First-principles data

Calculations on the reaction Al(CH3)ClF* → Al(CH3)F* + Cl* on D023-ZrAl3(110) with non-spin-polarized r2SCAN+rVV10//rev-vdW-DF2 (remark: the same calculation in rev-vdW-DF2 missed its lab check; these minima needn't be the lowest) yield a forward barrier from the local minimum just before the transition state of 0.172 eV and a reverse barrier from the local minimum just after the transition state of 0.150 eV.